First-principles data

Within DFT-HSE06, a Si vacancy (VSi) in c-Si (charge +1, spin 1/2, about D2d symmetry, nucleus: Si with 4 Si at 2.35 to 2.39 Å, 3.9 Å from the atom with the most spin, mean of 8 alike) (remark: the ground state is unsure; may not be the lowest state of this charge; not fully relaxed; not the lowest state that a search found; the isotropic part lacks core polarization) is found to have an eigenvalue of A(²⁹Si) closest to zero of -6.89 MHz, a ²⁹Si principal hyperfine coupling constant (intermediate in magnitude) of -7.32 MHz and a ²⁹Si A-tensor eigenvalue of greatest magnitude of -13.2 MHz.